| compound | space group | case | method | remark | result |
|---|---|---|---|---|---|
| La2SiO5(010) deposited on KSmS2(10-14) | - | - | r2SCAN+rVV10 with HSE06 band edges | 4f levels left out | valence band step from KSmS2 to La2SiO5 -1.62 eV; conduction band step from KSmS2 to La2SiO5 1.54 eV |
| P42/mnm ZnF2(101) on C2/c Nb2O5(100) | - | - | r2SCAN+rVV10 | - | work per unit area to separate the interface into two free surfaces 1.99 J/m^2; shortest nearest-neighbor distance across the interface 2.00 Å; potential step due to the interface dipole 0.00537 eV |
| Ba3ZnNb2O9 | P-3m1 | partner: Pd(001), face: (0 1 1) | r2SCAN | - | r2SCAN work of adhesion to Pd(001) 1.39 J/m^2 |
| hexagonal Co(10-10)/Sr2Ge(001) interface | - | - | r2SCAN+rVV10 with HSE06 band edges | this method failed a lab check: a barrier's change between two metals on one substrate | ΦBn 0.425 eV; ΦBp 0.358 eV |